| Compound | Space group | Case | Method | Remark | Result | observed |
|---|---|---|---|---|---|---|
| CoPd2Ni5 | Immm | (001) surface, 22.5 Å film | DFT (PBEsol) | - | D(E) averaged from about 0.2 eV below to about 0.2 eV above EF 1.325 states/eV per atom; spin polarisation near the Fermi level -70.04 %; maximum local spin moment 1.786 μ_B | - |
| Sc5PSe4 (1 0 0) surface | No. 87 | slab thickness = 8.5 Å | r2SCAN meta-GGA | - | D(E) averaged from about 0.2 eV below to about 0.2 eV above EF 0.518 states/eV per atom | - |
| Ta2MoS5Se | No. 8 | sheet, 1-layer | rVV10 | - | D(E) averaged from about 0.2 eV below to about 0.2 eV above EF 0.661 states/eV per atom | - |
| Sn3Sb2Se6 (10-10) surface | No. 162 | slab thickness = 12.1 Å | r2SCAN meta-GGA | doubtful: the cell's symmetry or starting geometry may have kept it from a lower structure | D(E) averaged from about 0.2 eV below to about 0.2 eV above EF 0.180 states/eV per atom | - |
| Pd7InSb2As2 (0 0 1) surface | No. 12 | slab thickness = 15.1 Å | r2SCAN meta-GGA | doubtful | D(E) averaged from about 0.2 eV below to about 0.2 eV above EF 0.418 states/eV per atom | - |
| Co8Al | I4/mmm | - | DFT (PBEsol) | - | D(E) averaged from about 0.2 eV below to about 0.2 eV above EF 0.992 states/eV per atom; spin polarisation near the Fermi level -57.96 %; GH 104.7 GPa; Hill Young's modulus EH 271.3 GPa; second-order elastic constant C11 375.8 GPa; second-order elastic constant C12 104.4 GPa | - |
| FeCo3 | R-3m | (11-20) surface, 6.2 Å film | HISS | - | D(E) averaged from about 0.2 eV below to about 0.2 eV above EF 0.143 states/eV per atom; spin polarisation near the Fermi level 52.18 %; maximum local spin moment 3.382 μ_B | - |
| Fr2TaCl6 (1 1 1) surface | No. 225 | slab thickness = 6.0 Å | r2SCAN+SOC | - | D(E) averaged from about 0.2 eV below to about 0.2 eV above EF 1.125 states/eV per atom | - |
| ZrRhCuIn | - | (110) film, roughly 9 Å in thickness, outermost Cu sites occupied by Co | HSE12+SOC | - | D(E) averaged from about 0.2 eV below to about 0.2 eV above EF 0.350 states/eV per atom | - |
| LaNiGe (11-20) surface | No. 194 | slab thickness = 6.2 Å | r2SCAN meta-GGA | - | D(E) averaged from about 0.2 eV below to about 0.2 eV above EF 1.110 states/eV per atom | - |
| Hf2ZrVN4 | R3m | (11-20) surface, 4.7 Å film | vdW-DF-cx | - | D(E) averaged from about 0.2 eV below to about 0.2 eV above EF 0.430 states/eV per atom | - |
| CsCl-type TmAu | - | - | HISS | - | D(E) averaged from about 0.2 eV below to about 0.2 eV above EF 2.879 states/eV per atom; spin polarisation near the Fermi level -83.99 %; maximum local spin moment 1.552 μ_B | - |
| CoNi3 | No. 123 | - | r2SCAN meta-GGA | - | D(E) averaged from about 0.2 eV below to about 0.2 eV above EF 1.050 states/eV per atom; avg. Fermi velocity vF 3.244 10⁵ m/s; spin polarisation near the Fermi level -73.10 %; maximum local spin moment 1.899 μ_B | CoNi3 (Fm-3m): ordered moment = 1.9 μB (for Co, neutron diffraction) |
| MgScS2 | R-3m | (11-20) surface, 3.6 Å film | r2SCAN+rVV10 | - | D(E) averaged from about 0.2 eV below to about 0.2 eV above EF 0.846 states/eV per atom | - |
| PtAu3 (11-20) surface | No. 187 | slab thickness = 8.4 Å | HSE06 hybrid DFT | doubtful | D(E) averaged from about 0.2 eV below to about 0.2 eV above EF 0.294 states/eV per atom | - |
| D019 Ti3In | P63/mmc | (10-10) surface, 5.1 Å film | r2SCAN meta-GGA | - | D(E) averaged from about 0.2 eV below to about 0.2 eV above EF 1.067 states/eV per atom | - |